Computed values

compound & symmetry & functional & remark & result \\
\hline
tetragonal Mn₂Ni₉In & P4/mmm, no. 123 & DFT (r2SCAN) & - & net magnetization 1.0 μB/atom \\
triclinic C₁₀H₈F₅O₄Re & P-1, no. 2 & hybrid DFT (HSE06) & - & computed band-gap energy 3.3 eV \\
Pd2Au3In2 & C2/m & DFT (r2SCAN) & metallic, and in good metals electrons carry most of the heat & B/G ratio 4.51; longitudinal sound velocity 3.53 km s⁻¹; S-wave velocity V_S 1.46 km s⁻¹; v_m 1.65 km s⁻¹; Debye temperature 189 K; minimum lattice thermal conductivity κ_min 0.53 W/m-K \\
half-Heusler GdAuPb & - & DFT (r2SCAN) & - & shear modulus G 36.4 GPa; tensile modulus 94.4 GPa; Poisson's coefficient ν 0.30; crystal density 11.7 g/cm³; B 77.5 GPa; universal anisotropy index A^U 0.03 \\